According to HSE06 on r2SCAN geometries, a Ga atom (bonded to 5 O and 1 H; to 5 O without the defect; 1.90 Å from the defect) at an O vacancy holding one H (charge -1; as H on metal; the missing O was bonded to 1 In, 1 Ga and 1 Zn; nearest metals In at 1.6 Å, Ga at 1.7 Å, Zn at 2.5 Å, Zn at 2.7 Å and Ga at 3.7 Å) in InGaZnO₄ (amorphous) (remark: such values missed their lab check; a learned potential made the glass; metals trap two of the electrons, and in HSE06 such forms are almost never as stable as charge +1) has a quadrupole coupling C_Q of ⁷¹Ga of -12.3 MHz.
According to ωB97X-D3(BJ), the reactant complex of the gas-phase reaction Hf(CH3O)3Cp + SiF(OH)(OSiH3)2 → Hf(OSiF(OSiH3)2)(CH3O)3 + CpH (singlet; second reactant: a molecular model of a silanol beside a fluoride; surface modeled: silica) has an entropy at 298 K and 1 bar relative to the separated reactants of -273.2 J/(mol K), a Hf-O distance (additional bond between the two reactants) of 2.26 Å, a Hf-O Mayer bond order (additional bond between the two reactants) of 0.31, a O-Si distance (additional bond between the two reactants) of 1.92 Å, a O-Si Mayer bond order (additional bond between the two reactants) of 0.56 and a total Hirshfeld charge on the first reactant's atoms of 0.24 e.
At the ωB97X-D3(BJ) level, gaseous Ru(acac)2 (name: bis(acetylacetonato)ruthenium) shows a Hirshfeld charge on the Ru atom of 0.45 e, a Hirshfeld charge on each acetylacetonato ligand of -0.23 e, a Hirshfeld spin population on the Ru atom of 1.84 and a Hirshfeld spin population on each acetylacetonato ligand of 0.08.
At the r2SCAN+rVV10 level, one Kr atom in amorphous HfO2 (at one cell's bottleneck, in a ring of 5 Hf and 5 O atoms, centred 0.69 Å from the nearest atom of the undisturbed glass, closest contact Kr to Hf 2.53 Å, at the transition state) (remark: a learned potential made the glass; bonds of the glass change; a lower path may be missing) shows a Bader charge of Kr of 0.03 e, a largest displacement of an atom of the glass of 3.08 Å, a strain energy of the glass of 5.24 eV and a strain energy that stays once the gas is removed of 0.84 eV.
According to optB88-vdW//rev-vdW-DF2, Rh(211) with adsorbed cyclo-CH(O)CHCH₂CHCHCH (remark: the same calculation in rev-vdW-DF2 missed its lab check) has a formation energy (against H2O(g), CH4(g) and H2(g)) of 5.09 eV.
At the r2SCAN+rVV10 level, the etch step (*Br)2(*O)3AlBr → the surface without it + AlBr3(g) (AlBr3 leaving; once the site has reacted with 3 HBr) on bare (0001) surface of α-Al₂O₃ (1.37 nm² cell) (remark: not checked against measurements; other bonds change too) shows a reaction energy (to the separated products) of 5.86 eV.
According to PBEsol on HSE06+D3(BJ) geometries, a Se vacancy (charge -1; spin moment 1 μB; 1.6 Å into the monolayer WSe2 from the interface; nearest its centre are W at 2.4 Å, W at 2.5 Å and W at 2.6 Å) in a stack of a-HfO₂ on monolayer WSe₂ (remark: atoms' shifts narrowly missed their lab check; one small model of the interface) has an initial-state Hf 4f binding-energy shift caused by the defect (one atom 3.5 Å from the defect's centre) of -0.02 eV, an initial-state Se 3d binding-energy shift caused by the defect (one atom 3.5 Å from the defect's centre) of -0.43 eV, an initial-state O 1s binding-energy shift caused by the defect (mean over 2 atoms 3.6 Å from the defect's centre) of 0.00 eV, an initial-state W 4f binding-energy shift caused by the defect (one atom 4.1 Å from the defect's centre) of -0.27 eV, an initial-state W 4f binding-energy shift caused by the defect (mean over 2 atoms 4.2 Å from the defect's centre) of -0.24 eV and an initial-state O 1s binding-energy shift caused by the defect (one atom 4.2 Å from the defect's centre) of -0.02 eV.
According to r2SCAN+rVV10, the reaction Si-H + H2S → Si-SH + H2 of one molecule with one Si-H bond in hydrogenated amorphous silicon nitride (a-SiN:H, 20 at.% H, Si₄₄N₆₂H₂₆ supercell) (at one 1.47 Å bond picked for a low transition state, with the attacked Si bonded to 1 H and 3 N, and the leaving H to 1 Si) (remark: this method missed its lab check on reaction energies; the glass is a bond-switching model) has a reaction energy (from the free gas and the empty glass, with the by-product removed to the gas, negative if favourable) of 0.09 eV.
At the transition-state theory with Eckart tunneling on PBE0-D3(BJ)//ωB97X-D3(BJ) level, the bimolecular gas-phase abstraction step CH₃ + Al(CH₃)₂Cl → CH₄ + Al(CH₂)(CH₃)Cl shows a log10 of the rate constant in cm³ molecule⁻¹ s⁻¹ (100 °C, high-pressure limit) of -16.7, a log10 of the rate constant in cm³ molecule⁻¹ s⁻¹ (200 °C, high-pressure limit) of -16.0, a log10 of the rate constant in cm³ molecule⁻¹ s⁻¹ (300 °C, high-pressure limit) of -15.4 and a log10 of the rate constant in cm³ molecule⁻¹ s⁻¹ (400 °C, high-pressure limit) of -15.0.
According to r²SCAN, an isolated [001] nanowire with a diameter of 0.59 nm, made of iridium monosilicide (IrSi) in #62 (12 atoms per repeat, as Ir6Si6, 300 K, current along the wire) (remark: not checked against measurements; partly reconstructed from the ideal cut; magnetic here, unlike the bulk, perhaps spuriously; its moments gain little, and may vanish with more k-points) has a ballistic conductance of 2.21 G₀, a ballistic conductance per cross-sectional area of 0.632 ×10¹⁵ S/m², a ratio to the bulk's ballistic conductance per area of 1.99, a ratio to the bulk's conductivity (at the same constant relaxation time) of 3.08 and a share of the ballistic conductance in the majority spin channel of 55 %.
At the LAK on r2SCAN geometries level, an In atom (bonded to 5 O; 2.95 Å from the defect) at an O vacancy holding two H (charge 0; as two H on metals; the missing O was bonded to 1 In and 3 Zn; nearest metals Zn at 1.8 Å, In at 2.1 Å, Zn at 2.1 Å, Zn at 2.6 Å and Zn at 3.5 Å) in amorphous In-Ga-Zn oxide (In:Ga:Zn = 1:1:2) (remark: such values missed their lab check, which had only other elements; a learned potential made the glass) shows a quadrupole coupling C_Q of ¹¹⁵In of 243 MHz.
According to r2SCAN + harmonic transition-state theory, a Si dangling bond with back-bonds to two Si and one O near the interface between SiO₂ and Si₀.₇₅Ge₀.₂₅(001) pseudomorphic to Si (0.7 Å into the Si0.75Ge0.25 from interface 2, total charge 0, reaction: Si-H + HF → Si-F + H2) (remark: one path at one site in one model; an end point may not be fully relaxed; the products have a lower arrangement; only H's modes are counted; no tunnelling; not checked against measurements) has a kinetic isotope effect on the reverse rate, hydrogen over deuterium (at 125 °C) of 2.2 and a kinetic isotope effect on the reverse rate, hydrogen over deuterium (at 400 °C) of 2.0.
According to r²SCAN, germanium on the platinum sublattice at the γ_us configuration for (111) slip by 1/6[112̄] in platinum (Pt) in #225 (remark: not checked against measurements) has a segregation energy (on the site nearest the fault plane, negative if bound) of -0.069 eV and a change in the fault energy per 1% of sites (estimated for a dilute random solution) of -6.1 mJ/m².
According to LAK on r2SCAN geometries, an In atom (bonded to 5 O at 2.04 to 2.25 Å) in amorphous oxide with a metal composition of In:Ga:Zn = 1:3:6 (defect-free, quenched sample 4) (remark: such values missed their lab check, which had only other elements; a learned potential made the glass) has a quadrupole coupling C_Q of ¹¹⁵In of 239 MHz.
At the r2SCAN-D4//ωB97X-D3(BJ) level, the vapor-phase abstraction reaction of SiCl(CH₃)₃ with hydrogen atoms producing SiCl(CH₂)(CH₃)₂ and H₂ (remark: the same calculation in ωB97M-V missed its lab check on activation energies) shows an activation enthalpy at 298 K (from separated reactants, doublet path) of 9.9 kJ/mol.
According to scalar-relativistic Hartree-Fock, an isolated pair of neutral As and Mo atoms (lowest electronic state found, relative to the separate atoms) (remark: not checked against measurements) has an interaction energy (0.7 Å apart) of 649.7 eV, an interaction energy (0.8 Å apart) of 398.2 eV, an interaction energy (0.9 Å apart) of 255.3 eV, an interaction energy (1 Å apart) of 167.0 eV, an interaction energy (1.1 Å apart) of 110.5 eV and an interaction energy (1.2 Å apart) of 73.62 eV.
According to HSE, an interstitial Os atom (Osᵢ) in silicon (Si) (in its lowest form at each charge) has a change in formation energy at a hydrostatic volume change of -1.5% (charge +1, Fermi level at the valence band top) of 19 meV, a change in formation energy at a hydrostatic volume change of +1.5% (charge +1, Fermi level at the valence band top) of -16 meV, a change in formation energy at -2% biaxial strain in the (001) plane in the most favourable orientation (charge +1, Fermi level at the valence band top) of 53 meV, a change in formation energy at +2% biaxial strain in the (001) plane in the most favourable orientation (charge +1, Fermi level at the valence band top) of 91 meV, a change in formation energy at -1% strain under uniaxial stress along [110] in the most favourable orientation (charge +1, Fermi level at the valence band top) of 63 meV and a change in formation energy at +1% strain under uniaxial stress along [110] in the most favourable orientation (charge +1, Fermi level at the valence band top) of 22 meV.
At the r2SCAN on HSE06 geometries level, substitutional Sn on the Si site (Sn_Si) in α-quartz silica (charge -1, spin 1/2, about C1 symmetry, nucleus: Si with 4 O at 1.57 to 1.63 Å, 3.37 Å from the atom with the most spin) (remark: a lower, rearranged state exists) shows a net spin on the atom (in its Voronoi cell) of 0.003 electrons.
At the GGA-PBEsol level, TiO₂:In,Sb (rutile, 2 In_Ti + 2 Sb_Ti in 8 f.u.) (lowest arrangement found, stress-free, space group Cm) (remark: not checked against measurements) shows a lowest zone-center optical phonon (24-atom cell, no LO-TO splitting) of 38 cm-1 and a highest zone-center optical phonon (24-atom cell, no LO-TO splitting) of 769 cm-1.
According to ωB97M-V/SMD//B3LYP-D4 with no outer waters, the uptake of one C₂H₆O₂ molecule by [Ti(OH)₄(H₂O)₂](aq) to produce [Ti(C₂H₅O₂)(OH)₃](aq) with loss of 3 H₂O (ligand, in any protonation state: ethylene glycol) (remark: not checked against measurements, and ωB97M-V/SMD's mean absolute error on binding constants is 8.1 log units) has a log10 of the equilibrium constant at 25 °C of 5.0 and a standard Gibbs energy of reaction at 25 °C of -28.5 kJ/mol.
According to DD-RSH-CAM, an interstitial Ni atom (Niᵢ) in β-gallium oxide in #12 has a distance from the Ni atom to its nearest neighbour, O (charge +4) of 1.94 Å, a distance from the Ni atom to its nearest neighbour, O (charge +3) of 1.83 Å, a distance from the Ni atom to its nearest neighbour, O (charge +2) of 1.91 Å and a distance from the Ni atom to its nearest neighbour, O (charge +1) of 1.84 Å.
At the r2SCAN+rVV10 level, acetylacetone (enol) adsorbed on bare Ge(100), with buckled dimers (p(2×2)) (coverage 0.78 per nm², intact) shows a shortest bond from adsorbate C to surface Ge of 2.05 Å, a shortest bond from adsorbate O to surface Ge of 1.87 Å, a largest change in C-O bond length on adsorption of 0.116 Å, a largest change in C-C bond length on adsorption of 0.114 Å and a largest change in O-H bond length on adsorption of -0.066 Å.
According to r2SCAN-D4//ωB97X-D3(BJ), the gas-phase dissociative electron attachment e⁻ + AlCl(SMe) → AlCl + SMe⁻ (remark: not checked against measurements) has a thermochemical threshold energy at 0 K of 0.34 eV.
According to LAK on r2SCAN geometries, the monoclinic β polymorph of Ga₂O₃ (C2/m) with Ga-site Si doping (site fraction 4.17%, dopant density 1.6×10²¹/cm³) (periodic array of neutral dopants, site beside 4 O, at the undoped r2SCAN lattice, site symmetry m, no spin-orbit coupling) (remark: not checked against measurements) has a number of free electrons per dopant of 1.
At the ωB97M-V//ωB97X-D3(BJ) level, the gas-phase dissociation SiF2(NEt2)⁻ → SiF2 + NEt2⁻ (remark: not checked against measurements) shows a dissociation energy at 0 K of 3.06 eV.
According to PBEsol on r2SCAN geometries, an extra Ru atom in amorphous Ta50N32O18 (relaxed from the largest voids, mean over sites) (remark: not checked against measurements; a learned potential made the glass; the glass settled further at some sites) has a solution energy (against bulk Ru) of 0.58 eV.
According to HSE, an O vacancy with added S near the interface of amorphous Al2O3 on amorphous In3GaZn2O8 (0.4 Å into the amorphous In3GaZn2O8 from interface 1) (remark: one site in one model; a lower structure may be missing; includes a wider rearrangement of the stack; not checked against measurements) has a binding energy (positive if bound) relative to a free S atom (charge +2 before and after) of 2.11 eV.
At the r²SCAN level, a free-standing 2.95 nm thick (110) film of RuAl in Pm-3m (14 atomic layers, with 7.9 H atoms/nm² adsorbed in an ordered layer on the top face, 300 K, current along [001], by projection on atomic spheres) (remark: a slightly lower magnetic state may exist) shows a share of the ballistic conductance (on the adsorbed H) of 0.1 %, a share of the ballistic conductance (layer 1 from the top, Al/Ru) of 5.6 %, a share of the ballistic conductance (layer 2 from the top, Al/Ru) of 5.9 %, a share of the ballistic conductance (layer 3 from the top, Al/Ru) of 7.2 %, a share of the ballistic conductance (layer 4 from the top, Al/Ru) of 7.2 % and a share of the ballistic conductance (layer 5 from the top, Al/Ru) of 7.5 %.
According to harmonic transition-state theory on optB88-vdW//rev-vdW-DF2, splitting of chemisorbed CHNH into adsorbed CNH and a hydrogen adatom on Si-terminated NbSi₂(101̄2) (remark: the same calculation in rev-vdW-DF2 missed its lab check on barriers) has a log10 of the forward rate constant in s⁻¹ (200 °C) of 2.8, a log10 of the forward rate constant in s⁻¹ (300 °C) of 4.6, a log10 of the forward rate constant in s⁻¹ (400 °C) of 5.9 and a log10 of the backward rate constant in s⁻¹ (300 °C, per site at unit coverages) of 2.6.
At the HSE level, the complex formed by substitutional As on the N site and a Ga vacancy (As_N–V_Ga) in gallium nitride (GaN) (charge -2, spin 1/2, about Cs symmetry, nucleus: Ga with 3 N at 1.94 to 1.97 Å and 1 As at 2.37 Å, 2.37 Å from the atom with the most spin) shows a quadrupole coupling eQVzz/h of ⁶⁹Ga of -9.08 MHz, a field-gradient asymmetry η of 0.86, a net spin on the atom (in its Voronoi cell) of 0.045 electrons, a net s spin on the atom (in its PAW sphere) of 0.004 electrons, a net p spin on the atom (in its PAW sphere) of 0.012 electrons and a net d spin on the atom (in its PAW sphere) of 0.004 electrons.
At the rev-vdW-DF2 on r2SCAN+rVV10 geometries level, one H2 molecule in amorphous phase of Nb₂O₅ (at one cell's lowest site, centred 2.79 Å from the nearest atom of the undisturbed glass, closest contact H to O 2.54 Å) (remark: not checked against measurements; a learned potential made the glass) shows a solution energy (from the free gas, negative if bound) of -0.10 eV.
According to ωB97M-V//ωB97X-D3(BJ), the gas-phase dissociation GaH3(SMe2) → GaH2(SMe2) + H (remark: not checked against measurements) has a bond dissociation energy at 0 K of 3.49 eV.